Calculated properties

Formula, Case, Functional, Remark, "Ea,min of a single metal-to-metal H hop, q = 0 [eV]", Lowest single-hop energy barrier to rearrangement of two cation-bound H into one cation-bound H and an OH group at net charge 0 [eV]
V_O–2H complex in amorphous InGaZnO4 (quench rate 270 K/ps), mean over sites, DD-PBE0, a learned potential made the glass; not checked against measurements, 0.93, 1.38